DFT results

Task: estimate the HSE06 hybrid DFT result for Te replacing As complexed with a vacant Ga site (Te_{As}–Va_{Ga}) in gallium(III) arsenide (charge 0, spin 1, about C3v symmetry, nucleus: As with 4 Ga at 2.45 to 2.47 Å, 4.11 Å from the atom with the most spin, mean of 3 alike) (remark: the ground state is unsure; probably depends on the cell's size; the isotropic part lacks core polarization; in a test radical the isotropic part was over 25% off the all-electron value).
Answer: smallest-magnitude principal value of the ⁷⁵As hyperfine tensor -1.97 MHz, arsenic-75 hyperfine tensor eigenvalue with the middle absolute value -2.29 MHz and ⁷⁵As principal hyperfine coupling constant of largest magnitude 16.5 MHz